CdZn₄Te₄S (Imm2) / HSE06 / theoretical smallest direct band-gap energy Eg,dir 1.95 eV / theoretical band gap including spin-orbit coupling 1.73 eV
Fe7Al3 (C2/m), (11-2) surface / r²SCAN / E_surf 2.06 J/m2